Simulation summary

We ran GGA-PBEsol on Cd2MgSTe2 (space group I-4m2, No. 119) (remark: doubtful) and found that its direction-averaged optical dielectric constant is 6.950 and its orientationally averaged refractive index in the long-wavelength limit is 2.636.

We ran GGA-PBEsol on Sn2BaTl2Te4 (space group C2/m, No. 12) (remark: doubtful) and found that its direction-averaged optical dielectric constant is 17.86 and its orientationally averaged refractive index in the long-wavelength limit is 4.226.

We ran GGA-PBEsol on CaMg5Sb4 (space group P-3m1) (remark: doubtful) and found that its direction-averaged optical dielectric constant is 12.33 and its orientationally averaged refractive index in the long-wavelength limit is 3.512.

We ran r²SCAN on NbLiSe3 (space group R3c, No. 161) (remark: doubtful) and found that its direction-averaged optical dielectric constant is 14.91 and its orientationally averaged refractive index in the long-wavelength limit is 3.862.

When ordered Mg0.5Cd0.5Se (space group Pc, No. 7) is calculated with r²SCAN, the direction-averaged optical dielectric constant is 5.588 and the orientationally averaged refractive index in the long-wavelength limit is 2.364.

When CsRbOsO2F4 (space group Cm) (-3% biaxial strain in the (001) plane) is calculated with GGA-PBEsol (remark: doubtful), the direction-averaged optical dielectric constant is 2.763 and the orientationally averaged refractive index in the long-wavelength limit is 1.662.

We ran SOGGA on GaPdZrLi (space group F-43m, No. 216) (remark: doubtful) and found that its direction-averaged optical dielectric constant is 20.20 and its orientationally averaged refractive index in the long-wavelength limit is 4.495.

We ran GGA-PBEsol on Cs3H2Br (space group P-3m1, No. 164) and found that its direction-averaged optical dielectric constant is 3.006, its orientationally averaged refractive index in the long-wavelength limit is 1.734 and its refractive index difference ne − no is 0.011.

We ran GGA-PBEsol on Y2TeSeF2 (space group C2/m, No. 12) (+1% biaxial (010) strain at constant perpendicular cell length) (remark: doubtful) and found that its direction-averaged optical dielectric constant is 6.940 and its orientationally averaged refractive index in the long-wavelength limit is 2.634.

When V2SnSrO8 (space group P-3m1, No. 164) (-3% isotropic strain within the (11-20) plane) is calculated with r2SCAN+D3(BJ)-ATM, the direction-averaged optical dielectric constant is 3.490 and the orientationally averaged refractive index in the long-wavelength limit is 1.868.

We ran r2SCAN+D3(BJ)-ATM on Na2MgSiS4 (space group I-42m) and found that its direction-averaged optical dielectric constant is 4.271, its orientationally averaged refractive index in the long-wavelength limit is 2.067 and its refractive index difference ne − no is 0.096.

When TiTlAu3S4 (space group P-43m, No. 215) is calculated with GGA-PBEsol, the direction-averaged optical dielectric constant is 8.981, the orientationally averaged refractive index in the long-wavelength limit is 2.997 and the refractive index difference ne − no is 0.000.